Calculations on Ti(OiPr)4 adsorbed on bare TiN(111), ending in Ti (0.68 intact molecules per nm²) with r2SCAN+rVV10 (remark: may include a change of the slab's magnetic state; the slab's magnetism is unchecked; the slab's magnetism is probably much exaggerated; at best metastable, as a reacted form is lower in r2SCAN+rVV10) yield a minimum Ti_ads–Ti_surf bond length of 2.67 angstrom, a shortest C-Ti bond length between adsorbate and surface of 2.52 angstrom, a shortest O-Ti bond length between adsorbate and surface of 2.17 angstrom, a shortest H-Ti bond length between adsorbate and surface of 1.95 angstrom, a maximum change in Ti–O bond length upon adsorption of 0.318 angstrom and a maximum change in C–O bond length upon adsorption of 0.071 angstrom.